GGA-PBEsol run on Cd2HgZnS4 (space group R3m) finished: lowest optical phonon frequency at Γ (imaginary shown as negative) = 26.41 cm⁻¹
PET-OMat-S (machine-learned potential) run on Pb4GeTe5 (space group Immm) finished: lowest optical phonon frequency at Γ (imaginary shown as negative) = -100.1 cm⁻¹